First-principles data

atomic F adsorbed on bare monoclinic ZrO2(001), coverage 0.93 per nm²
functional: RPBE-D3//r2SCAN+rVV10
remark: not checked against measurements; the surface is metastable, as it has a lower form; a bond of the surface opens
adsorption energy (negative if bound): -3.14 eV
adsorption energy (against half a free F2 molecule): -2.16 eV

methylated amorphous SiO2 (a model of SiOCH), with 2.8 Si-CH3 and 1.4 OH per nm², butanoic acid adsorbed, 1.45 nm² cell, gas at 10 Pa
functional: transition-state theory on r2SCAN+rVV10
remark: not checked against measurements; one patch of a glass that a learned potential made; the slab may have a lower form
log10 of the equilibrium fractional coverage by the intact molecule, ignoring reactions (250 °C): -5.2